GaHf4Pt (space group I422, No. 97) | PET-OMAD-S (machine-learned potential) | formation energy from the elements -0.6 eV atom⁻¹
Al8N4AsP3 (space group Cm) | OFR2 | formation energy from the elements -0.8 eV atom⁻¹
AlB2LaO6 (space group R-3, No. 148) | RPA@r2SCAN (remark: doubtful: it includes the strain energy of another functional's geometry) | formation energy from the elements -3.2 eV atom⁻¹
Co3Ni2GeSi4 (space group Amm2) | GAM | formation energy from the elements -0.8 eV atom⁻¹
LaOs2In2B (space group P4/mmm) | r2SCAN meta-GGA | formation energy from the elements -0.3 eV atom⁻¹
Hg3Ir4Si (space group I4/mmm, No. 139) | HSE06 hybrid DFT | formation energy from the elements 0.3 eV atom⁻¹
HfS3Se3TiZr (space group Cm, No. 8) | DFT-LDA (remark: doubtful: it includes the strain energy of another functional's geometry) | formation energy from the elements -1.4 eV atom⁻¹
Au3Cu2Ge (space group Cmmm, No. 65) | BEEF-vdW | formation energy from the elements 0.0 eV atom⁻¹
Co2MoY2 (space group Immm, No. 71) | DFT (PBEsol) | formation energy from the elements -0.1 eV atom⁻¹
LiNaSe6Ta2 (space group Amm2, No. 38) | WC (remark: doubtful: it includes the strain energy of another functional's geometry) | formation energy from the elements -0.6 eV atom⁻¹
BaIn2Mn2 (space group I4/mmm, No. 139) | HSE06 hybrid DFT (remark: doubtful: it includes the strain energy of another functional's geometry) | formation energy from the elements -0.1 eV atom⁻¹
Cr3Cu (space group Cmmm) | r2SCAN+rVV10 | formation energy from the elements 0.3 eV atom⁻¹
NbS6W2 (space group P-6m2, No. 187) | optB88-vdW (remark: doubtful: it includes the strain energy of another functional's geometry) | formation energy from the elements -1.1 eV atom⁻¹
MgCdHg2Se4 (space group R3m), R3m order with 10% unlike pairs | HSE06 hybrid DFT | formation energy from the elements -0.7 eV atom⁻¹
ZrMo2S8 (space group C2/m) | r2SCAN-L (remark: doubtful: it includes the strain energy of another functional's geometry) | formation energy from the elements -0.7 eV atom⁻¹
Al2AsB6P2Sb5 (space group Cm, No. 8) | HSE06 hybrid DFT (remark: doubtful: it includes the strain energy of another functional's geometry) | formation energy from the elements 0.3 eV atom⁻¹
Cu2MgSSiTe3 (space group Pc, No. 7) | DFT (PBEsol) | formation energy from the elements -0.3 eV atom⁻¹
CPd3 (space group P6322, No. 182) | DFT (PBEsol) | formation energy from the elements 0.1 eV atom⁻¹
B4N3P (space group Amm2, No. 38) | PET-OMAD-S (machine-learned potential) | formation energy from the elements -0.7 eV atom⁻¹
Ni5Al (space group Pmmn) | DFT (PBEsol) | formation energy from the elements -0.3 eV atom⁻¹
Si5Zn (space group Cmmm, No. 65) | r2SCAN meta-GGA | formation energy from the elements 0.7 eV atom⁻¹
MoSiV (space group Pnma, No. 62) | WC (remark: doubtful: it includes the strain energy of another functional's geometry) | formation energy from the elements -0.3 eV atom⁻¹
ordered PbS0.625Se0.375 (space group C2/m, No. 12), C2/m ordering, 38% unlike pairs | r2SCAN meta-GGA | formation energy from the elements -0.7 eV atom⁻¹
Al3AsBP3 (space group P3m1, No. 156) | PBEsol+D3 | formation energy from the elements -0.3 eV atom⁻¹
As2KNaRb4 (space group P-6m2, No. 187) | PET-OMAD-S (machine-learned potential) | formation energy from the elements -0.3 eV atom⁻¹
H2LiNaS2 (space group Pm, No. 6) | DFT (PBEsol) | formation energy from the elements -0.7 eV atom⁻¹
CuIn4Y5 (space group P4/mmm, No. 123) | OFR2 (remark: doubtful: it includes the strain energy of another functional's geometry) | formation energy from the elements -0.5 eV atom⁻¹
AsGa4N2P (space group Cm, No. 8) | MACE-MPA-0 (machine-learned potential) | formation energy from the elements -0.2 eV atom⁻¹
Na2Cu2CrTe4 (space group C2/m) | r2SCAN meta-GGA | formation energy from the elements -0.5 eV atom⁻¹
LaGeO2Br (space group I4mm) | DFT (PBEsol) | formation energy from the elements -2.3 eV atom⁻¹
Nb6AgAu3 (space group Amm2) | vdW-DF2 (remark: doubtful: it includes the strain energy of another functional's geometry) | formation energy from the elements 0.0 eV atom⁻¹
Cd2Cl2O2Zn (space group C2/m, No. 12) | HSE06 hybrid DFT | formation energy from the elements -1.2 eV atom⁻¹